reaction Pt(CH2CHCH2)2* → Pt(CH2CHCH2)* + CH2CHCH2* on Si-terminated PtSi(011) (axes b < a < c) precovered with 3.8 N(CH3)2 per nm², surface cell area 1.58 nm² by rev-vdW-DF2 -> TS Pt···C distance (bond cleavage) 2.60 Å, imaginary frequency of the transition state (magnitude, rigid slab) 73 cm-1, net adsorbate charge at the transition state from Bader analysis -1.32 e, ZPE difference between transition state and initial state 0.00 eV